Simulation summary

amorphous In-Ga oxide (In:Ga = 1:1), In atom (neighbours O at 2.04, 2.07, 2.08 and 2.10 Å; nearest metal Ga at 3.14 Å; 2.22 Å from the defect) at an O vacancy (charge +2; the missing O was bonded to 2 In and 1 Ga; nearest metals In at 2.2 Å, In at 2.4 Å, Ga at 2.8 Å, Ga at 3.1 Å and Ga at 3.4 Å) by LAK ΔSCF on r2SCAN geometries (remark: not checked against measurements; a learned potential made the glass; includes a lasting rearrangement of the glass; without the cell's charged background, about 0.2 eV higher per unit of positive charge) => core-electron binding energy shift ΔCEBE of In 3d from the In mean in the defect-free film 0.63 eV
amorphous InGaZnO4, In atom (with a share of the trapped electrons; neighbours O at 2.14, 2.18 and 2.24 Å; nearest metal Zn at 2.94 Å; 2.59 Å from the defect) at interstitial H (charge -1; as a hydroxyl; nearest metals Zn at 2.4 Å, In at 2.6 Å, In at 2.6 Å, Zn at 2.8 Å and In at 3.2 Å) by LAK ΔSCF on r2SCAN geometries (remark: not checked against measurements; a learned potential made the glass; it may ionize in a larger cell; metals trap two of the electrons, and in HSE06 such forms are almost never as stable as charge +1; includes a lasting rearrangement of the glass; without the cell's charged background, about 0.2 eV higher per unit of positive charge) => core-electron binding energy shift ΔCEBE of In 3d from the In mean in the defect-free film -0.88 eV
bixbyite In2O3, vanadium incorporated on the indium sublattice, charge +2, on the In site with 6 O at 2.13 to 2.23 Å, atom: In with 6 O at 2.10 to 2.33 Å, 3.8 Å from the defect by r2SCAN ΔSCF (remark: such values missed their lab check, which had only other elements) => indium 3d core-electron binding energy minus its value at the same site in the defect-free lattice 0.77 eV, In 3d core-level binding energy shift relative to the average over In sites in the perfect crystal 0.78 eV, initial-state In 3d binding-energy shift with respect to the corresponding site in the pristine crystal 0.81 eV, final-state contribution to the In 3d core-level shift relative to the same site in the perfect crystal -0.04 eV
In-Ga-Zn oxide (amorphous, 3:1:2 metal atomic ratio), In atom (neighbours O at 2.05, 2.06, 2.14, 2.14 and 2.20 Å; nearest metal In at 3.23 Å; 2.59 Å from the defect) at an O vacancy (charge +2; the missing O was bonded to 3 In; nearest metals In at 2.1 Å, In at 2.2 Å, In at 2.6 Å, In at 2.7 Å and Zn at 3.6 Å) by HSE06 ΔSCF on r2SCAN geometries (remark: not checked against measurements; a learned potential made the glass; without the cell's charged background, about 0.2 eV higher per unit of positive charge) => core-electron binding energy shift ΔCEBE of In 3d from the In mean in the defect-free film 0.51 eV
In-Ga-Zn oxide (amorphous, 3:1:1 metal atomic ratio), In atom (neighbours O at 2.02, 2.11, 2.19 and 2.19 Å; H at 1.91 Å; nearest metal In at 3.04 Å; 1.91 Å from the defect) at interstitial H (charge -1; as H on metal; nearest metals In at 1.9 Å, In at 1.9 Å, Ga at 2.7 Å, Zn at 3.0 Å and Zn at 3.0 Å) by HSE06 ΔSCF on r2SCAN geometries (remark: not checked against measurements; a learned potential made the glass; usually not the lowest form at this charge; includes a lasting rearrangement of the glass; without the cell's charged background, about 0.2 eV higher per unit of positive charge) => core-electron binding energy shift ΔCEBE of In 3d from the In mean in the defect-free film 0.07 eV
In-Ga-Zn oxide (amorphous, 2:1:2 metal atomic ratio), In atom (neighbours O at 2.10, 2.11, 2.12, 2.16 and 2.32 Å; nearest metal Zn at 3.07 Å), defect-free, quenched sample 1 by HSE06 ΔSCF on r2SCAN geometries (remark: not checked against measurements; a learned potential made the glass) => core-electron binding energy shift ΔCEBE of In 3d from the In mean in the defect-free film -0.24 eV
amorphous indium zinc oxide with an atomic In:Zn ratio of 1:1, In atom (with a share of the trapped electrons; neighbours O at 2.15, 2.17, 2.28 and 2.40 Å; nearest metal In at 2.83 Å; 1.9 Å from the defect) at an O vacancy (charge 0; the missing O was bonded to 3 In; nearest metals In at 1.8 Å, In at 1.9 Å, In at 2.7 Å, Zn at 3.0 Å and Zn at 3.3 Å) by HSE06 ΔSCF on r2SCAN geometries (remark: not checked against measurements; a learned potential made the glass) => core-electron binding energy shift ΔCEBE of In 3d from the In mean in the defect-free film 0.19 eV
amorphous indium gallium oxide with an atomic In:Ga ratio of 3:1, In atom (with a share of the trapped electrons; neighbours O at 2.07, 2.22, 2.23 and 2.34 Å; H at 1.70 Å; nearest metal Ga at 2.88 Å; 1.7 Å from the defect) at an O vacancy holding one H (charge -1; as H on metal; the missing O was bonded to 4 In; nearest metals Ga at 1.6 Å, In at 2.2 Å, In at 2.3 Å, In at 2.6 Å and In at 3.7 Å) by HSE06 ΔSCF on r2SCAN geometries (remark: not checked against measurements; a learned potential made the glass; it may ionize in a larger cell; metals trap two of the electrons, and in HSE06 such forms are almost never as stable as charge +1; without the cell's charged background, about 0.2 eV higher per unit of positive charge) => core-electron binding energy shift ΔCEBE of In 3d from the In mean in the defect-free film 0.25 eV
In-Ga-Zn oxide (amorphous, 2:1:1 metal atomic ratio), In atom (neighbours O at 2.07, 2.08, 2.12, 2.21, 2.29 and 2.41 Å; nearest metal In at 3.18 Å), defect-free, quenched sample 5 by LAK ΔSCF on r2SCAN geometries (remark: not checked against measurements; a learned potential made the glass) => core-electron binding energy shift ΔCEBE of In 3d from the In mean in the defect-free film -0.23 eV
In-Ga-Zn oxide (amorphous, 4:2:3 metal atomic ratio), In atom (neighbours O at 2.11, 2.17, 2.19, 2.26 and 2.35 Å; H at 1.83 Å; nearest metal In at 3.03 Å; 1.83 Å from the defect) at an O vacancy holding one H (charge +1; as H on metal; the missing O was bonded to 3 In; nearest metals In at 2.0 Å, In at 2.5 Å, Zn at 2.8 Å, In at 2.9 Å and In at 3.3 Å) by LAK ΔSCF on r2SCAN geometries (remark: not checked against measurements; a learned potential made the glass; without the cell's charged background, about 0.2 eV higher per unit of positive charge) => core-electron binding energy shift ΔCEBE of In 3d from the In mean in the defect-free film -0.29 eV
In-Ga-Zn oxide (amorphous, 1:3:2 metal atomic ratio), In atom (neighbours O at 2.09, 2.11, 2.16, 2.16, 2.24 and 2.32 Å; nearest metal Ga at 2.91 Å), defect-free, quenched sample 3 by LAK ΔSCF on r2SCAN geometries (remark: not checked against measurements; a learned potential made the glass) => core-electron binding energy shift ΔCEBE of In 3d from the In mean in the defect-free film -0.23 eV
In-Ga-Zn oxide (amorphous, 3:2:1 metal atomic ratio), In atom (neighbours O at 2.01, 2.05, 2.08 and 2.11 Å; nearest metal Ga at 3.21 Å; 2.72 Å from the defect) at an O vacancy (charge +2; the missing O was bonded to 4 In; nearest metals In at 2.4 Å, In at 2.6 Å, In at 2.6 Å, In at 2.7 Å and Ga at 3.8 Å) by LAK ΔSCF on r2SCAN geometries (remark: not checked against measurements; a learned potential made the glass; without the cell's charged background, about 0.2 eV higher per unit of positive charge) => core-electron binding energy shift ΔCEBE of In 3d from the In mean in the defect-free film 0.66 eV